Calculated properties

Crystal; Space group; System; Method; Remark; Result
B-Nb2O5; -; Se at the O position, 8f Wyckoff site, 2 Nb neighbours, mean distance 1.94 Å; hybrid DFT (HSE06); -; "d_NN(Se–O) at q = +6 1.64 Å; distance of the Se atom from the lattice site, charge +6 1.47 Å; d_NN(Se–O) at q = +4 1.72 Å; distance of the Se atom from the lattice site, charge +4 1.35 Å; d_NN(Se–O) at q = +2 1.82 Å; distance of the Se atom from the lattice site, charge +2 0.77 Å"
zircon-type HfSiO4; -; Se at the O position; DFT (r2SCAN); -; "d_NN(Se–O) at q = +6 1.66 Å; distance of the Se atom from the lattice site, charge +6 1.24 Å; d_NN(Se–O) at q = +5 1.68 Å; distance of the Se atom from the lattice site, charge +5 1.21 Å; d_NN(Se–O) at q = +4 1.74 Å; distance of the Se atom from the lattice site, charge +4 1.11 Å"
monoclinic WO3; P2_1/c; Se at the O position, occupying 4e with 2 W neighbours at an average 1.97 Å; hybrid DFT (HSE06); this charge state isn't settled; "d_NN(Se–O) at q = +6 1.75 Å; distance of the Se atom from the lattice site, charge +6 2.17 Å; d_NN(Se–O) at q = +4 1.80 Å; distance of the Se atom from the lattice site, charge +4 1.68 Å; d_NN(Se–O) at q = +2 1.83 Å; distance of the Se atom from the lattice site, charge +2 1.16 Å"